AgRhF₆ (silver rhodium fluoride) [Fm3̄m, no. 225] by r2SCAN meta-GGA => electron occupation of the 4d subshell per silver atom 9.7, mean energy of the filled silver 4d states measured from the valence band edge -0.98 eV, electron occupation of the 4d subshell per rhodium atom 6.4, mean energy of the filled rhodium 4d states measured from the valence band edge -4.53 eV, electron occupation of the 2p subshell per fluorine atom 5.5, mean energy of the filled fluorine 2p states measured from the valence band edge -3.82 eV